Computed values

At the HSE06 on r²SCAN geometries level, a Zn atom (bonded to 4 O; 3.29 Å from the defect) at interstitial H (charge -1; as H on metal; nearest metals Ga at 1.6 Å, In at 2.5 Å, Zn at 3.3 Å, Zn at 3.3 Å and In at 3.3 Å) in amorphous oxide with a metal composition of In:Ga:Zn = 2:2:1 (remark: such values missed their lab check; a learned potential made the glass; usually not the lowest form at this charge) shows a ⁶⁷Zn quadrupolar coupling constant C_Q of 28.7 MHz.
According to HSE06 on r²SCAN geometries, a Zn atom (bonded to 4 O; 3.76 Å from the defect) at an O vacancy holding one H (charge -1; as H on metal; the missing O was bonded to 3 In and 1 Ga; nearest metals Ga at 2.0 Å, Ga at 2.2 Å, In at 2.3 Å, In at 2.3 Å and In at 2.9 Å) in a-InGaZnO₄ (remark: such values missed their lab check; a learned potential made the glass; metals trap two of the electrons, and in HSE06 such forms are almost never as stable as charge +1; includes a lasting rearrangement of the glass) has a ⁶⁷Zn quadrupolar coupling constant C_Q of -11.3 MHz.
At the DFT-r2SCAN level, a Zn atom (bonded to 4 O; 2.68 Å from the defect) at an O vacancy holding one H (charge +1; as H on metal; the missing O was bonded to 1 In and 3 Zn; nearest metals Zn at 1.7 Å, In at 2.1 Å, Zn at 2.2 Å, Zn at 2.5 Å and Zn at 3.1 Å) in amorphous indium zinc oxide with an atomic In:Zn ratio of 1:3 (remark: such values missed their lab check; a learned potential made the glass) shows a ⁶⁷Zn quadrupolar coupling constant C_Q of 14.7 MHz and an electric field gradient asymmetry parameter of 0.45.
According to LAK on r²SCAN geometries, a Zn atom (bonded to 5 O; 3.50 Å from the defect) at interstitial H (charge +1; as a hydroxyl; nearest metals Ga at 2.4 Å, Zn at 2.4 Å, Ga at 2.6 Å, In at 2.9 Å and Ga at 3.1 Å) in amorphous In-Ga-Zn oxide (In:Ga:Zn = 1:3:6) (remark: such values missed their lab check; a learned potential made the glass) has a ⁶⁷Zn quadrupolar coupling constant C_Q of -27.2 MHz.